First-principles data

- the reaction CuCl* + H* → Cu* + HCl* on Al-terminated θ-CuAl2(001) precovered with 19.2 H per nm², 1.46 nm² cell: r2SCAN+rVV10//rev-vdW-DF2 (remark: the same calculation in rev-vdW-DF2 missed its lab check on clean surfaces' barriers; the surface itself rearranges; the layer rearranges into a higher form than its reference, and a lower one may exist; the clean surface's value is doubtful) coverage-induced shift of the transition-state energy from its clean-surface value, both relative to the gas phase -0.01 eV
- monoclinic hafnium oxide, Sr_Hf–Nb_Hf, charge -1: r²SCAN (remark: such values missed their lab check) initial-state O 1s BE shift vs. pristine bulk (one atom, 1.3 Å from defect center) -0.07 eV, initial-state O 1s BE shift vs. pristine bulk (one atom, 1.4 Å from defect center) 0.28 eV, initial-state O 1s BE shift vs. pristine bulk (one atom, 2.4 Å from defect center) 0.40 eV, O 1s binding energy shift from the defect-free crystal in the initial-state approximation, for one atom 2.7 Å from the defect centre (lower value of 2 site types at this distance) -0.91 eV, O 1s BE shift vs. defect-free bulk in the initial-state approximation (single atom 2.7 Å from the defect centre, higher-valued of 2 environments at this distance) -0.18 eV, initial-state O 1s BE shift vs. pristine bulk (one atom, 2.8 Å from defect center) -0.49 eV
- initially adsorbate-free hexagonal La2O3(0001) bearing 5.8 adsorbed HF per nm², 1.20 nm² cell: RPBE//r2SCAN+rVV10 (remark: a rebuilt layer, which a real surface needn't reach) surface-modification-induced change in vacuum level relative to the electrostatic potential at the slab center -1.36 eV
- GeSe in non-crystalline form, reaction Ge-Ge + HF → Ge-F + H-Ge of one molecule with one Ge-Ge bond, at one 2.59 Å bond picked for a low transition state, with the attacked Ge bonded to 2 Se and 1 Ge, and the leaving Ge to 3 Se and 1 Ge at angles of 107°, 116° and 122° to the bond: r2SCAN on r2SCAN+rVV10 geometries (remark: the same calculation in r2SCAN+rVV10 missed its lab check on reaction energies; a learned potential made the glass) reaction energy ΔE referenced to the isolated molecule and the bare glass, negative if favorable -0.13 eV
- beta-Ga2O3 (C2/m), interstitial O, net spin 0 μB at charge 0 and 1 μB at charge -1, in a metastable form at charge 0: HSE06 (remark: one charge is never the lowest (negative U); one vibration describes it poorly; the host also self-traps holes; such values missed their lab check) emission linewidth at 0 K for hole capture by the -1 charge state 0.47 eV
- GeSe2 in non-crystalline form, one Ne atom: transition-state theory on r2SCAN on r2SCAN+rVV10 geometries (remark: not checked against measurements; a learned potential made the glass; uncertain by an order of magnitude or more; a real film may be far more permeable; in some cells the top is approximate, as no saddle converged) log10 permeability in mol/(m s Pa) at 25 °C (dilute-gas limit, median of 5 cells) -20.7, log10 permeability in mol/(m s Pa) at 200 °C (dilute-gas limit, median of 5 cells) -18.1, log10 permeability in mol/(m s Pa) at 400 °C (dilute-gas limit, median of 5 cells) -16.8
- Al-doped polar orthorhombic ZrO2 (Pca2₁) with Al on 6.25% of cation sites, compensating vacancies on 1.56% of O sites, and the dopants filling adjacent cation planes normal to b in turn, stress-free, Zr30Al2O63 cell, uniform polarization reversal through the tetragonal structure: r²SCAN (remark: not checked against measurements) energy barrier for polarization reversal 9.2 meV per formula unit, relative energy of the reversed state (initial state = 0, dopants not redistributed) -3.0 meV per formula unit, half the switched polarization along c 35.3 μC/cm2
- non-crystalline In–Ga–Zn oxide with [In]:[Ga]:[Zn] = 5:1:6, Zn atom (bonded to 3 O; to 4 O without the defect; 1.52 Å from the defect) at an O vacancy (charge 0; the missing O was bonded to 4 Zn; nearest metals Zn at 1.5 Å, Zn at 1.6 Å, Zn at 1.7 Å, Zn at 2.9 Å and Zn at 3.2 Å): r²SCAN (remark: such values missed their lab check; a learned potential made the glass; the sign means little, as η is near 1) ⁶⁷Zn quadrupole coupling constant (C_Q) -9.4 MHz, η (EFG) 0.99
- rhombohedral perovskite lanthanum aluminate, Zr_La defect: HSE06 (remark: less sure for a partly filled d or f shell; r2SCAN misplaces the host's 4f levels; the host's gap may be too narrow; this method missed its lab check) (+1/0) donor level above the valence band 4.48 eV, donor ionization energy (+1/0) 1.00 eV
- amorphous Ga-Zn mixed oxide with a molar Ga-to-Zn ratio of 1:1, O atom (bonded to 1 Ga and 2 Zn; 3.67 Å from the defect) at an O vacancy (charge 0; the missing O was bonded to 4 Zn; nearest metals Zn at 1.8 Å, Zn at 1.8 Å, Zn at 1.9 Å, Zn at 3.0 Å and Ga at 3.3 Å): LAK on r2SCAN geometries (remark: such values missed their lab check; a learned potential made the glass) nuclear quadrupole coupling constant C_Q of ¹⁷O 4.71 MHz
- amorphous In-Ga mixed oxide with a molar In-to-Ga ratio of 3:1, In atom (with a share of the trapped electrons; neighbours O at 2.13, 2.17, 2.18 and 2.25 Å; nearest metal In at 3.07 Å; 1.74 Å from the defect) at an O vacancy (charge 0; the missing O was bonded to 4 In; nearest metals In at 1.7 Å, In at 2.2 Å, In at 2.4 Å, In at 2.8 Å and In at 3.3 Å): r²SCAN (remark: not checked against measurements; a learned potential made the glass; it may ionize in a larger cell; with the core hole its sign may differ) initial-state In 1s binding energy relative to the average for indium in the defect-free film 0.43 eV, initial-state chemical shift of the In 1s XPS binding energy from the same atom's defect-free value 0.38 eV
- sinoite (disilicon dinitride oxide), V_N–Al_Si, in its lowest form at each charge: DD-r2SCAN (remark: not checked against measurements) V_rel (q = 0) -0.4 Å3, dE_f/dε for biaxial strain in the (001) plane, tension positive, q = 0 -42 meV/%, strain derivative of the defect formation energy under uniaxial tension along [100], charge state 0 -30 meV/%
- ZnTe (F-43m), vacancy on Te's site, charge +2: PBEsol (partly with r2SCAN force constants) + T-matrix (remark: not checked against measurements; the defect's scattering is probably a little low; a charged defect's resonance can depend on the cell's size; a lower structure may have been missed; this charge state may not be the stable one) lowest frequency of resonant phonon scattering, identified from phase shifts, sharp or broad 2.4 THz
- Si(111) slab with I surface coverage of 7.8 atoms per square nanometre, built from the bare (2×2) surface with adatoms and rest atoms, 1.53 nm² cell: r2SCAN+rVV10 (remark: a rebuilt layer, which a real surface needn't reach; this method missed its lab check on level shifts) surface-modification-induced change in vacuum level relative to the electrostatic potential at the slab center 0.24 eV
- WCl5(g) + 5/6 B2H6(g) = W(s) + 5/3 BCl3(g) + 5/2 H2(g): RPBE//rev-vdW-DF2 (remark: this method missed its lab check, putting depositions too far uphill) electronic contribution to the reaction energy -1.41 eV, free energy change of the reaction at 200 °C, 1 bar of each gas -2.94 eV, free energy change of the reaction at 300 °C, 1 bar of each gas -3.19 eV, free energy change of the reaction at 400 °C, 1 bar of each gas -3.45 eV
- Pd_5/ZnO(10-10) (wurtzite, bare surface), lowest form found, unreacted with the surface: PBEsol (remark: the same calculation in r2SCAN+rVV10 missed its lab check) −E_form per atom of the adsorbed cluster, relative to isolated adatoms (positive = stable) 0.98 eV, energy required to detach a single atom from the cluster onto the bare surface as an isolated adatom 1.41 eV, E/atom above the bulk metal 1.39 eV, cluster binding energy per atom with respect to atoms in vacuum (> 0 if bound) 3.05 eV, dissociation energy into adsorbed 3-atom and 2-atom clusters 2.16 eV